DFT results

Within optPBE-vdW, L12 FePd3 in Pm-3m is found to have a density of states within about 0.4 eV of the Fermi level of 1.063 states/eV per atom, a spin polarisation near the Fermi level of -54.72 % and a largest spin moment on one atom of 3.173 μB. Measurements on it find an ordered moment of 3 μB (Cu3Au (L1_2) type, ordered, for Fe, extrapolated to 0 K, neutron diffraction and magnetization).